First-principles data

Q: What does DFT (r2SCAN) give for a nanosheet of SnSb2Te4?
A: The ionization potential (IP) is 4.99 eV.

Q: What does r2SCAN+rVV10 give for the (001) surface of bcc Mo (9.4-Å-thick slab)?
A: The near-Fermi-level density of states (DOS, window half-width ≈ 0.2 eV) is 0.975 states/eV per atom.

Q: What does PW91 give for V substituting for W in tetragonal WSi2 [I4/mmm] (20% V)?
A: The near-Fermi-level density of states (DOS, window half-width ≈ 0.4 eV) is 0.230 states/eV per atom.

Q: What does DFT (PBEsol) give for the (11-20) surface of wurtzite CdO [P63mc, hexagonal] (7.3-Å-thick slab)?
A: The CBM depth below vacuum is 5.27 eV.

Q: What does optB88-vdW give for rhombohedral IrNi3 [R-3m, rhombohedral]?
A: The net magnetization is 0.56 μB/atom.

Q: What does PET-OMat-S (machine-learned potential) give for the point defect Al_Pb in tetragonal PbSiC2 [P-4m2, tetragonal] (1-in-8 replacement)?
A: The substitution energy E_sub is -2.98 eV.

Task: estimate the DFT (PBEsol) result for cubic TeSe7 [Pm-3m, cubic].
Answer: near-Fermi-level density of states (DOS, window half-width ≈ 0.4 eV) 0.524 states/eV per atom and maximum zone-centre vibrational frequency of the computational cell 204.6 cm^-1

Task: estimate the DFT (PBE) result for a thin film exposing the (001) face of RhCo (t_film ≈ 8 Å, surface ∥ parent {10-11}_hex, Ni replacing the outermost Co).
Answer: work function φ 4.82 eV